First-principles data

Within PBEsol on r2SCAN geometries, one impact of a neutral 75 eV Ar atom on F/Si(100) at a coverage of 13.5 atoms/nm² (starting from the clean p(2×2) buckled-dimer surface) (polar angle 0°, aim offset 0.1 Å from the middle of the largest open gap between the top atoms, incoming line 1.44 Å from F (0.5 Å below top) and 0.89 Å from Si (3.5 Å below top), 0 K substrate, at the moment the projectile feels the largest force) (remark: not checked against measurements; one trajectory, not a mean) is found to have a potential energy (relative to the slab at rest and the projectile far away) of 31.95 eV.
One impact of a neutral 15 eV Ar atom on amorphous SiO2 with 4.1 Si-CH3 per nm² (incident along the normal, aimed at a point 0.1 Å from the highest Si atom, on a line that passes 1.28 Å from H 1.7 Å above the top and 1.40 Å from C 0.8 Å above the top, slab at 0 K, at the moment of the greatest force on the projectile) was studied in r2SCAN+rVV10 on r2SCAN geometries (remark: not checked against measurements; one trajectory, not a mean; a learned potential made the glass), where its potential energy (relative to the slab at rest and the projectile far away) equals 8.16 eV.
One impact of a neutral 15 eV Ar atom on chlorinated monoclinic-phase HfO$_{2}$(-111), 2.3 nm⁻² terminal Cl plus 6.9 nm⁻² bridging Cl (incident along the normal, aimed at a point 0.1 Å from the highest atom, which is Cl, on a line that passes 0.07 Å from Cl 2.1 Å above the top and 0.70 Å from Hf 0.2 Å below the top, slab at 0 K, at the moment of the greatest force on the projectile) was studied in r2SCAN (remark: not checked against measurements; one trajectory, not a mean), where its potential energy (relative to the slab at rest and the projectile far away) equals 7.93 eV.
Within PBEsol on r2SCAN geometries, one impact of a neutral 50 eV Ar atom on uncovered TiN(100) substrate (normal incidence, impact line 1.08 Å from a top N atom and 1.12 Å from a Ti atom 0.2 Å below the top, slab at 0 K, at peak force on the projectile) (remark: not checked against measurements; one trajectory, not a mean) is found to have a potential energy (relative to the slab at rest and the projectile far away) of 21.78 eV.